Simulation summary

At the vdW-DF-cx level, nitrogen replacing oxygen in TlNa₂PO₄ (No. 121) (1 out of 16) shows a net spin moment of the cell of 1 μB and a largest spin moment on one atom of 0.507 μB.
At the HSE03 level, a neutral vacancy on the sulfur sublattice (site 6 of 8) in TaMo₂VS₈ (No. 156) (periodic cell with 36 atoms) (remark: doubtful) shows a net spin moment of the cell of 5.28 μB.
According to r2SCAN, a neutral titanium-on-arsenic antisite defect in TiBaAs₂O₈ (No. 12) (periodic cell with 36 atoms) has a net spin moment of the cell of 1 μB and a largest spin moment on one atom of 0.124 μB.
At the r2SCAN level, a neutral vacancy on the aluminum sublattice (site 2 of 2) in Al₆GaAs₇ (No. 146) (periodic cell with 56 atoms) shows a net spin moment of the cell of 3 μB and a largest spin moment on one atom of 0.332 μB.
According to LDA, antimony replacing silicon in ZnSiO₃ (No. 72) (1 out of 8) has a net spin moment of the cell of 1 μB and a largest spin moment on one atom of 0.362 μB.
According to r2SCAN+rVV10, ruthenium replacing tellurium in alpha-TeO₂ (No. 92) (1 out of 8) has a net spin moment of the cell of 2 μB.
At the PBEsol level, molybdenum replacing zirconium in orthorhombic perovskite ZrSrO₃ (No. 62) (doped with 12.5% molybdenum) shows a net spin moment of the cell of 2 μB.
At the PBEsol level, a neutral vacancy on the bromine sublattice in CdRb₂Cl₂Br₂ (No. 139) (periodic cell with 35 atoms) (remark: doubtful) shows a net spin moment of the cell of 0.500 μB and a largest spin moment on one atom of 0.088 μB.
At the r2SCAN level, magnesium replacing scandium (site 2 of 2) in GaSc₂YN₄ (No. 6) (1 out of 8) (remark: doubtful: the moment doesn't fit the electron count, so bands are partly filled on this k-mesh) shows a net spin moment of the cell of 0.523 μB and a largest spin moment on one atom of 0.099 μB.
According to PBEsol, vanadium replacing lanthanum in fergusonite NbLaO₄ (No. 15) (1 out of 4) has a net spin moment of the cell of 2 μB.
According to PBEsol, carbon replacing oxygen in double perovskite La₂MgGeO₆ (doped with 16.7% carbon) has a net spin moment of the cell of 2 μB and a largest spin moment on one atom of 0.990 μB.
At the PBEsol level, barium replacing lanthanum in LaNaC₂O₆ (No. 26) (1 out of 4) shows a net spin moment of the cell of 0.999 μB and a largest spin moment on one atom of 0.091 μB.
At the BLYP level, scandium replacing strontium in tetragonal HfSrO₃ (1 out of 6) shows a net spin moment of the cell of 0.998 μB and a largest spin moment on one atom of 0.730 μB.
According to PBEsol, a neutral vacancy on the yttrium sublattice (site 1 of 2) in InSc₂Y₃N₆ (No. 164) (periodic cell with 48 atoms) (remark: doubtful: the moment doesn't fit the electron count, so bands are partly filled on this k-mesh) has a net spin moment of the cell of 0.890 μB and a largest spin moment on one atom of 0.158 μB.
According to PBEsol+SOC, a cobalt substitutional (site 2 of 2) in S (No. 145) (1 out of 27) has a net spin moment of the cell of 2.996 μB, a largest spin moment on one atom of 1.968 μB and a largest orbital moment on one atom, in size of 0.135 μB.
According to WC, molybdenum replacing vanadium in VSe (No. 63) (1 out of 16) has a net spin moment of the cell of 1 μB and a largest spin moment on one atom of 2.368 μB.
According to r2SCAN, hafnium replacing niobium in NbLaCa₂O₆ (No. 7) (1 out of 4) has a net spin moment of the cell of 1 μB and a largest spin moment on one atom of 0.153 μB.
According to AM05, a neutral calcium-on-arsenic antisite defect in Ca₃AsP₂ (No. 189) (periodic cell with 36 atoms) (remark: doubtful) has a net spin moment of the cell of 0.002 μB and a largest spin moment on one atom of 0.000 μB.
At the r2SCAN level, selenium replacing iodine in SrH₄O₂I₂ (No. 12) (1 out of 6) shows a net spin moment of the cell of 1 μB and a largest spin moment on one atom of 0.608 μB.
At the r2SCAN level, iron replacing manganese in SnMnF₆ (No. 2) (1 out of 4) shows a net spin moment of the cell of 1 μB and a largest spin moment on one atom of 4.422 μB.
At the PBEsol level, nitrogen replacing oxygen (2-fold site) in alpha-UH₂O₄ (1 out of 24) shows a net spin moment of the cell of 1 μB.
According to LDA, cadmium replacing vanadium in scheelite VScO₄ (1 out of 4) has a net spin moment of the cell of 1 μB and a largest spin moment on one atom of 0.700 μB.
At the PBEsol level, bismuth replacing tellurium in Zn₃GeTe₂F₆ (No. 5) (doped with 12.5% bismuth) (remark: doubtful: the moment doesn't fit the electron count, so bands are partly filled on this k-mesh) shows a net spin moment of the cell of 0.778 μB and a largest spin moment on one atom of 0.193 μB.
According to optPBE-vdW, tin replacing niobium (site 2 of 2) in MoNb₂O₈ (No. 1) (1 out of 6) (remark: doubtful) has a net spin moment of the cell of 0.165 μB and a largest spin moment on one atom of 0.026 μB.
At the r2SCAN+rVV10 level, a neutral vacancy on the fluorine sublattice (site 3 of 3) in CsHPtF₆ (No. 5) (periodic cell with 36 atoms) shows a net spin moment of the cell of 1 μB and a largest spin moment on one atom of 0.567 μB.
According to r2SCAN, a neutral Mg vacancy (next to 3 S and 1 Se) in Mg3Zn4S2Se5 (R3m) (42-atom cell) (remark: doubtful: the moment doesn't fit the electron count, so bands are partly filled on this k-mesh) has a net spin moment of the cell of 1.767 μB and a largest spin moment on one atom of 0.357 μB.
According to vdW-DF2, a neutral vacancy on the hydrogen sublattice in Zn-kapellasite (H₆Cu₃ZnO₆Cl₂) (periodic cell with 36 atoms) has a net spin moment of the cell of 4.999 μB and a largest spin moment on one atom of 0.617 μB.
At the PBEsol level, a neutral vacancy on the manganese sublattice in MnKCl₃ (No. 140) (periodic cell with 30 atoms) shows a net spin moment of the cell of 3 μB and a largest spin moment on one atom of 4.243 μB.
According to PBEsol, a neutral P vacancy in GaAl3P2As2 (Cmm2) (32-atom cell) (remark: doubtful) has a net spin moment of the cell of 0.333 μB and a largest spin moment on one atom of 0.044 μB.
According to r2SCAN, Sb substituting for Be in wurtzite BeO (P63mc) (1 in 24) has a net spin moment of the cell of 0.998 μB and a largest spin moment on one atom of 0.314 μB.
According to r2SCAN, a neutral copper-on-arsenic antisite defect in CuMg₂As₂O₈ (No. 2) (periodic cell with 26 atoms) has a net spin moment of the cell of 4 μB and a largest spin moment on one atom of 1.030 μB.
At the LDA level, Ti substituting for Cd in CdP2 (Pna21) (1 in 8) shows a net spin moment of the cell of 2 μB and a largest spin moment on one atom of 1.115 μB.